Simulation summary

| Crystal | Symmetry | Theory | Mean infrared-active phonon frequency [cm-1] |
|---|---|---|---|
| Gd7Ti8O26 | P1, no. 1 | derived from displacements and Berry phases for the dielectric response (r²SCAN+U) | 127 |
| CrP2O7 | P2_1, no. 4 | derived from displacements and Berry phases for the dielectric response (r²SCAN+U) | 359 |
| CaNiSi2O6 clinopyroxene | - | derived from displacements and Berry phases for the dielectric response (r²SCAN+U) | 217 |
| Ba2NiWO6 | Fm-3m, no. 225 | derived from displacements and Berry phases for the dielectric response (r²SCAN+U) | 209 |
| La2NiO4 | Cmce | derived from displacements and Berry phases for the dielectric response (r²SCAN+U) | 136 |
| Gd5Y3O12 | I2_12_12_1, no. 24 | derived from displacements and Berry phases for the dielectric response (r²SCAN) | 295 |
| almandine (Fe3Al2Si3O12) | - | derived from displacements and Berry phases for the dielectric response (r²SCAN+U) | 160 |
| CrZrSbO6 | P4_2nm, no. 102 | derived from displacements and Berry phases for the dielectric response (r²SCAN+U) | 245 |